DFT results

At the DFT (r2SCAN) level, ZrRuSe [P4/nmm, tetragonal] shows a V/N of 18.9 A^3/atom.

According to DFT (r2SCAN), ZnInGaSnN₄ [P-42₁m, tetragonal] has a V/N of 13.4 A^3/atom.